Task: estimate the HSEsol result for the (100) face of ZnCaP (space group C2/m) (9.6 Å film).
Answer: calculated band gap 0.00 eV

Q: What does r2SCAN meta-GGA give for Ni₃CoB₄ (space group Cm)?
A: The energy of formation is -0.26 eV/atom.

Task: estimate the HLE17 result for the (110) surface of HfPdCuGa (space group F-43m) (8.8 Å film).
Answer: work function 4.48 eV

Q: What does AM05 give for the neutral point defect Y_Pd in AlPd₂Y (space group P6₃/mmc) (32-atom cell)?
A: The density of states within about 0.4 eV of the Fermi level is 0.565 states/eV per atom.

Task: estimate the DFT-LDA result for the (010) face of RuWNb₂O₈ (space group Cmmm) (6.9 Å film).
Answer: work function 5.17 eV

Task: estimate the DFT (PBEsol) result for the (10-10) face of Ni₃Pd (space group R-3m) (5.2 Å film).
Answer: surface energy 2.24 J/m2

Q: What does WC give for the (110) face of Ni₃PtFe₃Mn (space group P4mm) (9.2 Å film)?
A: The work function is 4.44 eV.

Task: estimate the PBE0 result for As substituting for N (3-fold site) in P4N6O (space group Pnnm) (1 in 24).
Answer: calculated widest gap near the Fermi level 5.832 eV and calculated gap between filled and empty levels 5.832 eV

Task: estimate the r²SCAN+SOC result for the point defect Zn_Pt in PtMn₃Nb₂ (space group R-3m) (1 in 4).
Answer: density of states within about 0.4 eV of the Fermi level 1.019 states/eV per atom

Q: What does r2SCAN meta-GGA give for the (110) face of chalcopyrite silver indium selenide (6.4 Å film)?
A: The mean distance to the nearest neighbour is 2.558 Å, the distance between the film's outermost nuclei is 5.038 Å and the shortest distance between two atoms is 2.507 Å.

Task: estimate the BEEF-vdW result for NaBH4 (space group P42/nmc).
Answer: calculated smallest direct gap 6.715 eV

Task: estimate the r²SCAN-L result for the (001) face of RhMg₂Ca₈ (space group C2/m) (6.7 Å film).
Answer: density of states within about 0.2 eV of the Fermi level 1.030 states/eV per atom